Calculated properties

[HSE06] In12PaSb3O28 (C2/m): enthalpy of formation = -1.6 eV/atom
[the Bethe-Salpeter equation (on r2SCAN's bands, from HSE06's gap)] zirconium molybdate (C2/m), gap: HSE06: E_opt (lowest bright exciton, band gap from HSE06) = 3.38 eV
[r2SCAN (on a learned potential's structures, which DFT didn't relax again where its forces were small, with any size correction from that potential's own relaxations)] M-fergusonite terbium niobate: copper interstitial migration energy along the most favorable pathway = 0.925 eV
[r2SCAN] olivine-type Mg2SiS4: cell volume per atom = 20 Å^3/atom